| Compound | Space group | Case | Theory | Formation energy [eV/atom] | observed |
|---|---|---|---|---|---|
| Ga3O3(AsO4) | #160 | - | r2SCAN+rVV10 | -1.86 | - |
| Cs3SbS3 | #198 | - | r2SCAN+rVV10 | -1.19 | - |
| ThCd3 | #194 | - | r2SCAN meta-GGA | -0.19 | - |
| Cd3BeS4 | #31 | - | r2SCAN meta-GGA | -0.89 | - |
| YAlCO | #186 | - | r2SCAN+rVV10 | -1.88 | - |
| orthorhombic perovskite BaCeO3 | #62 | - | HSE06 hybrid DFT | -3.20 | formation enthalpy = -1688.6 kJ/mol (perovskite, powder, 298 K, solution calorimetry) |
| SrLa2WO7 | #14 | - | HSE06 hybrid DFT | -3.08 | - |
| CaCrO4 | I41/amd | - | HSE06+D3 | -2.23 | formation enthalpy = -1379.1 kJ/mol, or -2.3822 eV/atom (single crystal, 298 K) |
| Ba5SnI5 | #12 | - | r2SCAN meta-GGA | -1.66 | - |
| AlB2-type MnB2 | - | - | r2SCAN meta-GGA | -0.34 | formation enthalpy = -94.2 kJ/mol (298 K) |
| Nd2Zr2O7 | Fd-3m | - | r2SCAN meta-GGA | -3.75 | formation enthalpy = -967.24 kcal/mol (298 K) |
| Zn3In2Te6 | #5 | - | r2SCAN+U | -0.52 | - |
| CsMgP | #129 | - | HSEsol | -0.73 | - |
| infinite-layer SrFeO2 | - | - | r2SCAN+U | -2.31 | - |
| CuP2O6 | C2/c | - | r2SCAN meta-GGA | -1.96 | - |
| LaPtGeSi | #63 | treated as non-magnetic | r2SCAN meta-GGA | -1.01 | - |
| MgIn2N2 | #166 | - | r2SCAN meta-GGA | -0.35 | - |
| Ti4AsN3 | #194 | - | r2SCAN meta-GGA | -1.65 | - |
| LiSi2N3 | Cmc21 | - | r2SCAN meta-GGA | -1.32 | - |
| cubic Laves phase GdAl2 | - | - | r2SCAN meta-GGA | -0.57 | - |
| G-phase Ta6Co16Ge7 | - | - | r2SCAN meta-GGA | -0.21 | - |
| Ca2Pt2Cu | #71 | - | r2SCAN meta-GGA | -0.83 | - |
| LiLa5Si4ON10 | P1 | - | r2SCAN meta-GGA | -1.71 | - |
| Bi2SeS2 | #62 | - | HSE06 hybrid DFT | -0.36 | - |